First-principles data

Crystal & Symmetry & System & Theory & Result \\
\hline
Cu$_{2}$SiSeS$_{2}$ & Imm2 & Cu vacancy & r2SCAN with HSE06 band edges & (0/-) level relative to the valence band maximum 0.06 eV; (0/-) level's depth below the conduction band minimum 1.21 eV \\
InCrSe$_{3}$ (indium chromium selenide) & Cmc2$_{1}$ & - & r2SCAN+rVV10 & exfoliation energy per unit area 20.2 meV/Å²; E$_{exf}$ per atom 51 meV/atom; ΔV$_{vac}$ across the monolayer 0.03 eV; layer height h from lowest to highest nucleus 7.01 angstrom \\